BiSbS₃ (R3m, no. 160) by r2SCAN+rVV10 -> theoretical bandgap energy 0.75 eV
Cu2SiO4 (I-42m) by SCAN -> average DOS within approximately ±0.2 eV of the Fermi level 0.466 states/eV per atom
L12 PtFe₃ (Pm3̄m, no. 221) by MACE-MPA-0 (machine-learned potential) -> isotropic shear modulus μ (Hill approximation) 47.99 GPa, VRH Young's modulus 131.4 GPa, elastic tensor component C11 191.6 GPa, elastic tensor component C12 155.9 GPa, elastic tensor component C44 90.75 GPa, VRH Poisson's ratio 0.369
HfSiC₂ (P6₃mc, no. 186) by PBE -> elastic tensor component C33 357.9 GPa, elastic tensor component C44 9.38 GPa, VRH Poisson's ratio 0.397
InTi₂N MAX phase, -1.5% strain applied along the [0001] axis by r2SCAN -> average DOS within approximately ±0.2 eV of the Fermi level 0.574 states/eV per atom, E_strained − E_unstrained 2.042 meV/atom, uniaxial stress σ (positive in tension) -2.711 GPa
tetragonal lanthanum oxide fluoride, -3.6% strain applied along the [110] axis by PBE -> theoretical bandgap energy 4.52 eV
Al₄P₂AsSb (P4̄2m, no. 111), -3.6% strain applied along the [110] axis by MACE-MPA-0 (machine-learned potential) -> E_strained − E_unstrained 9.968 meV/atom, uniaxial stress σ (positive in tension) -3.775 GPa
MgMnOS (Cm), +1.2% uniaxial strain along [100] by PBE -> net magnetic moment μ 0.00 μB per atom